Crystal & Symmetry & System & Functional & Result \\
\hline
TaNbN2 & P-6m2 & +2% biaxial strain in the (11-20) plane & DFT-PBE & lowest q = 0 optical phonon frequency ν$_{opt}$ (minus sign if imaginary) 129.8 cm^-1 \\
ordered In$_{0.5}$Ga$_{0.5}$Te & - & two-dimensional structure & rev-vdW-DF2 & conduction band minimum below the vacuum level 4.07 eV \\